| formula | symmetry | case | functional | remark | result |
|---|---|---|---|---|---|
| CuAl2 | #140 | diffusion of interstitial nitrogen, at the top of the highest barrier on the 3D diffusion pathway, 2 Al and 2 Cu neighboring N | DFT (r2SCAN) | - | vibrational energy ħω of N in the fixed host (lower of two modes across the path) 36 meV; vibrational energy ħω of N in the fixed host (higher of two modes across the path) 105 meV |
| OsAl | #221 | N bound to the Al vacancy, N coordinated by 2 Al and 3 Os, one Os displaced from its lattice site onto the Al sublattice | DFT (r2SCAN) | - | vibrational energy ħω of N in the fixed host (lowest of three modes) 56 meV; vibrational energy ħω of N in the fixed host (middle of three modes) 66 meV; vibrational energy ħω of N in the fixed host (highest of three modes) 102 meV |
| TiSi | #62 | N bound to the Si vacancy, N in 5-fold Ti coordination | DFT (r2SCAN) | - | vibrational energy ħω of N in the fixed host (lowest of three modes) 43 meV; vibrational energy ħω of N in the fixed host (middle of three modes) 46 meV; vibrational energy ħω of N in the fixed host (highest of three modes) 73 meV |
| Fe | #229 | nitrogen in an interstitial position, FM, lowest-energy site, N coordinated by 6 Fe | RPBE | - | vibrational energy ħω of N in the fixed host (lowest of three modes) 45 meV; vibrational energy ħω of N in the fixed host (middle of three modes) 45 meV; vibrational energy ħω of N in the fixed host (highest of three modes) 98 meV |
| NiSi | #62 | diffusion of interstitial nitrogen, at the highest-energy transition state for diffusion along [100], N coordinated by 2 Si and 2 Ni | DFT (r2SCAN) | - | vibrational energy ħω of N in the fixed host (lower of two modes across the path) 71 meV; vibrational energy ħω of N in the fixed host (higher of two modes across the path) 97 meV |
| Ni3Si | Pm-3m | N migration by the interstitial mechanism, at the highest saddle for diffusion in three dimensions, N next to 1 Si and 3 Ni | DFT (r2SCAN) | - | vibrational energy ħω of N in the fixed host (lower of two modes across the path) 81 meV; vibrational energy ħω of N in the fixed host (higher of two modes across the path) 98 meV |
| AuAl2 | #225 | N bound to the Al vacancy, N with 4 Al neighbors, one Au vacates its site to form the antisite Au_Al | DFT (r2SCAN) | - | vibrational energy ħω of N in the fixed host (lowest of three modes) 53 meV; vibrational energy ħω of N in the fixed host (middle of three modes) 53 meV; vibrational energy ħω of N in the fixed host (highest of three modes) 63 meV |
| Pd | Fm-3m | interstitial N, another low site, N next to 6 Pd, 1.96 Å from the nearest ideal Pd site | DFT (r2SCAN) | run without spin, though r2SCAN would give the crystal moments | vibrational energy ħω of N in the fixed host (lowest of three modes) 52 meV; vibrational energy ħω of N in the fixed host (middle of three modes) 52 meV; vibrational energy ħω of N in the fixed host (highest of three modes) 52 meV |